Computed values

We ran ωB97M-V//ωB97X-D3(BJ) on the gas-phase dissociation BEt2Cl⁺ → BEtCl⁺ + C2H5 (remark: not checked against measurements) and found that its E_diss at 0 K is 1.16 eV.

We ran CCSD(T)//ωB97X-D3(BJ) on the dissociative attachment reaction e⁻ + Ir(O₂CH)₂(g) → Ir(O₂CH)⁻(g, rearranged) + O₂CH(g) (remark: not checked against measurements; a ground state's spin is unsure; spin-contaminated) and found that its Eth (thermochemical, 0 K) is 3.12 eV.

We ran transition-state theory on HSE06-D3(BJ)//r2SCAN+rVV10 on the reaction MoO2Cl2 → MoO2Cl* + Cl* (dissociative adsorption) on bare anatase TiO2(101) (1.16 nm² cell) (remark: r2SCAN+rVV10 missed its lab check on barriers; a lower path may exist) and found that its log10 of the rate constant in s⁻¹ from the adsorbed state at 100 °C is 8.1, its log10 of the rate constant in s⁻¹ from the adsorbed state at 200 °C is 9.0, its log10 of the rate constant in s⁻¹ from the adsorbed state at 300 °C is 9.6 and its log10 of the rate constant in s⁻¹ from the adsorbed state at 400 °C is 10.0.

We ran rev-vdW-DF2 on Co(CH₂CCH₂)(CO) adsorbed on the Co (0001) facet and found that its net Bader charge of the adsorbate is -0.97 e, its change in work function due to adsorption of one adsorbate per 0.85 nm² is -0.51 eV and its highest adsorbate normal-mode frequency (harmonic approximation) is 3055 cm-1.

When gaseous [Zn(NEt2)2]2 is calculated with PBE0-D3(BJ), the shortest centre–ligand Zn–N bond length is 1.834 Å, the longest Zn–N distance from central atom to ligand is 2.057 Å, the IAO net atomic charge on the central zinc atom is 1.37 e, the central-atom Zn charge from Bader charge analysis is 1.10 e and the r(M···M) between the two central atoms is 2.781 Å.

When the substitutional Cl-F pair (both on Cu sites) in copper (Fm-3m) (108-site supercell, 4.86 Å apart, on lattice sites 4.37 Å apart, sharing no host neighbours) is calculated with DFT (r2SCAN), the shortest F-Cu interatomic distance is 2.17 Å and the displacement of F from the ideal lattice site is 0.51 Å.

We ran DD-r2SCAN + one-dimensional multiphonon theory with HSE06 coupling on the (O(C)–V(Si)) defect complex in 4H-silicon carbide (C_h–Si_k site pair, total magnetization 1 μ_B (q = +1) and 2 μ_B (q = 0)) (remark: may be a broken-symmetry spin state; other routes probably dominate; such values missed their lab check badly, and real capture can be far faster) and found that its hole capture cross-section σp at 300 K via direct multiphonon emission, defect charge q = 0 before capture is 1.2e-20 cm².

When the 90° Shockley partial in GaAs (F-43m) (Burgers vector 1/6⟨112⟩, line along ⟨110⟩, glide plane (111), core structure: glide set, with the double-period reconstruction, dipole array with cores 20 Å apart) is calculated with DFT (r2SCAN) (remark: not checked against measurements), the minimum bond angle at the As core is 94 °, the largest bond angle in the As core is 133 °, the min. ΔV_Voronoi/V_bulk, As core is -6.0 % and the maximum change in atomic Voronoi volume relative to bulk at the As core is 6.9 %.

When Re single atom on suspended monolayer h-BN with a single V_N defect is calculated with r2SCAN+rVV10 (remark: not checked against measurements; leaving the opening costs more), the activation energy for passing through the sheet from above, starting from the landing site is 3.73 eV and the penetration barrier from below, relative to the landing site is 3.73 eV.

When the reaction Al(N(CH3)2)(Me-amd)* → Al(Me-amd)* + N(CH3)2* on Al-terminated RuAl(100) (Me-amd: N,N'-dimethylacetamidinate) is calculated with rev-vdW-DF2, the transition-state Al–N bond length for the bond being broken is 3.01 Å, the TS imaginary mode frequency with a frozen slab (absolute value) is 133 cm-1, the net charge on the adsorbate at the saddle point (Bader partitioning) is -1.24 e and the ZPE correction to the forward barrier is -0.04 eV.

We ran scalar-relativistic r2SCAN on a neutral Se atom interacting with a neutral Hg atom in vacuum (interaction energy as a fraction of the bare internuclear repulsion, lowest state identified) (remark: not checked against measurements) and found that its screening function χ at an internuclear separation of 0.35 Å is 0.0834, its screening function χ at an internuclear separation of 0.4 Å is 0.0657, its screening function χ at an internuclear separation of 0.45 Å is 0.0522, its screening function χ at an internuclear separation of 0.5 Å is 0.0413, its screening function χ at an internuclear separation of 0.6 Å is 0.0263 and its screening function χ at an internuclear separation of 0.7 Å is 0.0176.

When the (N(O)–V(O)) defect complex in corundum (alumina) (charge +2, spin 1/2, about C1 symmetry, nucleus: N with 4 Al at 1.86 to 2.21 Å, part of the defect and with the most spin) is calculated with hybrid DFT (HSE06), the ¹⁴N A-tensor eigenvalue of smallest magnitude is -15.9 MHz, the ¹⁴N HFC principal value Aii (second largest in magnitude) is -17.0 MHz, the A(¹⁴N) principal value (largest in magnitude) is 99.3 MHz and the core spin-polarisation contribution to the ¹⁴N Fermi contact term is -38.4 MHz.

When the gas-phase dissociative ionization e⁻ + SiH(NMe2) → SiH + NMe2⁺ + 2 e⁻ is calculated with PBE0-D3(BJ)//ωB97X-D3(BJ) (remark: not checked against measurements; a ground state's spin is unsure; the ion is taken intact, though it has a lower isomer), the Eth (thermochemical, 0 K) is 12.62 eV.

When interstitial As in wurtzite GaN (P63mc) is calculated with r2SCAN with HSE06 band edges (remark: a lower state may be missing; an unsure finite-size correction), the no-phonon line energy for electron trapping by the defect in charge state +3 is 1.75 eV, the reorganization energy for electron capture by the q = +3 defect is 1.47 eV, the average phonon energy for electron capture in charge state +3 is 39 meV, the S (Huang–Rhys, lower bound) for e⁻ capture at q = +3 is 37.5 and the classical barrier for nonradiative electron capture in the +3 charge state is 0.01 eV.

We ran HSE06 ΔSCF on r2SCAN+rVV10 geometries on a surface Zn atom (bonded to 3 O, and to Cl of the adsorbate; 1.6 Å below the adsorbate-free surface's top heavy atom; one of 2 alike) beside reacted MoO2Cl2 (split into ClMoO2 (on Ga and O) and Cl (on Zn)) on clean amorphous InGaZnO₄ surface (surface coverage 0.86 nm⁻²) (remark: its lab check passed, but had no case like this; one small patch, and a learned potential made the glass; its calibration, in a metal, may not carry over; other products may be lower) and found that its Zn 2p3/2 binding energy (referenced to the vacuum level of the adsorbate-free surface, calibrated to one measured line) is 1027.51 eV.

When Pd2Si (P-62m) (0.2 at.% excess Pd) is calculated with PBEsol + transition-state theory with r2SCAN vibrations (remark: the same calculation in r2SCAN missed its lab check on diffusion in compounds; the crystal distorts easily, so it may depend on the cell; a lower path may exist), the activation energy for net-transport (non-tracer) diffusion of Si along the c axis at 300 °C is 0.69 eV.